Compound & Symmetry & System & Method & Remark & Result \\
\hline
(2,4-dimethylpentadienyl)(ethylcyclopentadienyl)ruthenium adsorbed on amorphous Al2O3 with 7.2 OH per nm² & - & undissociated, 0.90 molecules/nm² & RPBE-D3//r2SCAN+rVV10 & not checked against measurements; one small patch, and a learned potential made the glass; the surface is metastable, as it has a lower form & adsorption energy (negative if bound) -1.31 eV \\
aluminum & Fm-3m & isolated [111] nanowire with a diameter of 2.1 nm, made, 151-atom repeat unit, axial transport at 300 K & RPBE on rescaled r2SCAN geometries & not checked against measurements; the k-mesh may miscount a channel & ballistic conductance 37.6 G₀; ballistic conductance per cross-sectional area 0.810 ×10¹⁵ S/m²; ratio to the bulk's ballistic conductance per area 0.555; ratio to the bulk's conductivity (at the same constant relaxation time) 0.291 \\